In₃Al₃P₂Sb₄ in P3m1, trigonal
functional: N12
G_VRH: 28.74 GPa
Hill-averaged Young's modulus: 73.46 GPa
elastic modulus C11: 96.00 GPa
elastic modulus C12: 39.17 GPa
elastic modulus C13: 27.80 GPa
elastic modulus C33: 114.7 GPa

Co4Ni in I4/m
functional: LDA
net magnetic moment μ: 1.38 μ_B/atom

Bi₂TeO₆ in Ccce, orthorhombic
functional: GGA-PBEsol
mean atomic volume: 14.3 Å³ per atom

In₂Al₄As₃PSb₂ in C2, monoclinic
functional: GGA-PBEsol
Vickers hardness HV from an empirical formula: 4.665 GPa
vL (polycrystal): 4.809 km/s
transverse acoustic velocity vT in polycrystalline form: 2.632 km/s
Debye temperature (elastic): 295.1 K

CsYHgF₆ in P312, trigonal, under uniaxial strain of +2% in the [0001] direction, other dimensions fixed
functional: r²SCAN
computed direct band gap: 4.059 eV

LiInO₂ in I4̄2d, tetragonal
functional: GGA-PBEsol
εs: 8.4

CdY₂SiO₆ in R3̄, rhombohedral
functional: AM05
remark: doubtful
reciprocal of the direction-averaged inverse hole effective mass: 2.148 m₀

RbInSe in Cmcm, orthorhombic, [010] axis strained uniaxially by -1%
functional: r²SCAN
longest Rb bond length in the first coordination shell: 4.366 Å
avg. transverse strain εT: 0.182 %

TiSi₃C₄ in P3m1, trigonal, pressure: 5 GPa
functional: GGA-PBEsol
mean atomic volume: 10.8 Å³ per atom

ZrAuGe₂ in P4/mmm, tetragonal
functional: TPSS
formation energy from the elements: -0.47 eV/atom

Cs₂CaMgBi₂ in P4̄m2, tetragonal
functional: GGA-PBEsol
compression modulus: 17 GPa

CaMg₅As₄ in P3̄m1, trigonal, -1.5% isotropic strain within the (101̄0) plane
functional: r²SCAN
min. optical phonon freq. at Γ (imag. as negative): 65.66 cm⁻¹